DFT (PBEsol) predicts that the (11$\bar{2}$0) surface plane of manganese palladium telluride (MnPdTe$_{2}$) (P$\bar{3}$m1, trigonal) (6.2 Å thin film) has a density of states within about 0.2 eV of the Fermi level of 0.514 states/eV per atom, a spin polarisation near the Fermi level of 26.94 % and a largest spin moment on one atom of 3.487 μB.
DFT-LDA predicts that the (100) surface of NbNiAl2 (I-4m2) (7.6 Å film) has a density of states within about 0.2 eV of the Fermi level of 0.905 states/eV per atom.
DFT (PBEsol) predicts that intermetallic CoCu(11$\bar{2}$0) (P$\bar{6}$m2, hexagonal) (8.6 Å thin film) has a density of states within about 0.2 eV of the Fermi level of 1.053 states/eV per atom, a spin polarisation near the Fermi level of -73.41 % and a largest spin moment on one atom of 1.802 μB.
LDA (VWN) gives Hf$_{3}$C$_{2}$N(001) (I4/mmm, tetragonal) (20.6 Å thin film) a density of states within about 0.2 eV of the Fermi level of 0.184 states/eV per atom.
DFT-LDA predicts that a (001) surface slab of titanium silicide (TiSi) (approximately 10 Å thick, with C on the outermost Si sites) has a density of states within about 0.2 eV of the Fermi level of 0.741 states/eV per atom.
DFT (PBE) predicts that the (100) surface plane of palladium nickel silicide (PdNiSi$_{2}$) (Pmn2$_{1}$, orthorhombic) (3.4 Å thin film) has a density of states within about 0.2 eV of the Fermi level of 0.463 states/eV per atom.
PBE+D3(BJ) predicts that a freestanding sheet of tungsten molybdenum telluride (WMoTe$_{4}$) (Pmn2$_{1}$, orthorhombic) (2-layer slab) has a density of states within about 0.2 eV of the Fermi level of 0.223 states/eV per atom.
r2SCAN+D3(BJ) gives the (100) surface plane of umangite (Cu$_{3}$Se$_{2}$) (9.4 Å thin film) a density of states within about 0.2 eV of the Fermi level of 0.665 states/eV per atom.
DFT (PBEsol) gives intermetallic Ti$_{2}$Pd$_{3}$(001) (Cmcm, orthorhombic) (4.6 Å thin film) a density of states within about 0.2 eV of the Fermi level of 0.975 states/eV per atom.
DFT-LDA gives intermetallic AgAl (R$\bar{3}$m, rhombohedral) a density of states within about 0.2 eV of the Fermi level of 0.299 states/eV per atom.
RPBE gives the (010) surface of Co4HfZrSi4 (C2/m) (5.5 Å film) a density of states within about 0.2 eV of the Fermi level of 0.999 states/eV per atom.
DFT (PBEsol) gives the (001) surface of Ni3Al4 (C2/m) (9.1 Å film) a density of states within about 0.2 eV of the Fermi level of 0.550 states/eV per atom.